Task: estimate the LAK on r2SCAN geometries result for an O atom (neighbours Ga at 1.90 Å (which has 4 O), In at 2.11 Å (5 O), In at 2.25 Å (5 O), In at 2.29 Å (4 O); 2.61 Å from the defect) at an O vacancy with one H 3.4 Å away (charge 0; as H on metal; the missing O was bonded to 2 In and 2 Ga; the metals nearest to the vacant site are In at 2.2 Å, In at 2.3 Å, Zn at 2.4 Å, In at 2.7 Å and Ga at 3.2 Å) in a-InGaZnO (In:Ga:Zn = 2:3:1) (remark: a learned potential made the glass; this form is never the stable one in HSE06).
Answer: s-projected atomic spin population (PAW sphere) 0.017 electrons and p contribution to the atom's net spin in its projector augmented-wave (PAW) sphere 0.056 electrons